First-principles data

According to transition-state theory on rev-vdW-DF2//r²SCAN+rVV10 (no better than guessing on published processes), the initial uptake of tetrakis(ethylmethylamido)hafnium with no inhibitor on bare Cu(111) versus AlN(0001), with NH<sub>2</sub> on three in four of the top Al atoms and NH<sub>3</sub> on the rest (precursor partial pressure 10 Pa) (remark: this method missed its lab check on sticking probabilities; first steps on ideal surfaces, not a film's selectivity; this approach missed its lab check on selectivity; uptake on Cu(111) may be too high) has a log10 of the Cu(111)/AlN uptake rate ratio at 150 °C of 11.5, a log10 of the Cu(111)/AlN uptake rate ratio at 250 °C of 10.6 and a log10 of the Cu(111)/AlN uptake rate ratio at 350 °C of 9.1.